Calculated properties

With LDA, we obtain for monoclinic CuVO3 (Cm, no. 8) (remark: doubtful: it includes the strain energy of another functional's geometry) a ΔEf of -1.95 eV/atom.
With MS-PBEl, we obtain for BaCa6 (R-3) (remark: doubtful: it includes the strain energy of another functional's geometry) a ΔEf of 0.07 eV/atom.
With LDA, we obtain for monoclinic ordered HfS0.5Se1.5 (P21/m, no. 11) (remark: doubtful: it includes the strain energy of another functional's geometry) a ΔEf of -1.41 eV/atom.
Calculations on an isolated sheet of rhombohedral In2S2Se (R-3m, no. 166) (1L nanosheet) with LDA (remark: doubtful: it includes the strain energy of another functional's geometry) yield a ΔEf of -0.59 eV/atom.
Calculations on orthorhombic Zr3GaSe (Cmcm, no. 63) with optPBE-vdW yield a ΔEf of -0.71 eV/atom.
Calculations on Cs2AgF5 (P4/mmm) with r²SCAN yield a ΔEf of -2.17 eV/atom.
Calculations on orthorhombic Yb3Ag2HgGe3 (Amm2, no. 38) with TPSS (remark: doubtful: it includes the strain energy of another functional's geometry) yield a ΔEf of -0.58 eV/atom.
Calculations on tetragonal Ta3TiC4 (I4/mmm, no. 139) with GGA-PBEsol yield a ΔEf of -0.78 eV/atom.
Calculations on tetragonal Rh2AuIn (P4/mmm, no. 123) with PET-OMAD-S (machine-learned potential) yield a ΔEf of -0.15 eV/atom.
With SCAN+rVV10, we obtain for monoclinic Ti2W2C3 (C2/m, no. 12) (remark: doubtful: it includes the strain energy of another functional's geometry) a ΔEf of -0.58 eV/atom.
With SevenNet-0 (machine-learned potential), we obtain for ScRh2Pt (P4/mmm) a ΔEf of -0.76 eV/atom.
With GGA-PBEsol, we obtain for Fe8Al2Si (C2/m) a ΔEf of -0.25 eV/atom.